Simulation summary

monoclinic Pd$_{8}$Au$_{2}$Te (palladium gold telluride) in C2/m, (110) face, thickness t = 7.8 Å by PBEsol -> E$_{surf}$ 1.6 J/m2
L12 TiPt$_{3}$ in Pm$\bar{3}$m, (311) face, thickness t = 4.7 Å by PBEsol -> average DOS within approximately ±0.2 eV of the Fermi level 0.645 states/eV per atom
triclinic BiTaO$_{4}$ (bismuth tantalum oxide) in P$\bar{1}$, substitutional iron impurity at the tantalum site (FeTa) (site 1 of 2), on 1 of 4 sublattice sites by HSE06 (remark: doubtful: two programs disagree under PBEsol) -> substitution energy 8.5 eV
monoclinic In$_{3}$Ga$_{2}$Te$_{5}$ (indium gallium telluride) in C2/m, (010) face, thickness t = 8.5 Å by r²SCAN -> work function Φ 4.7 eV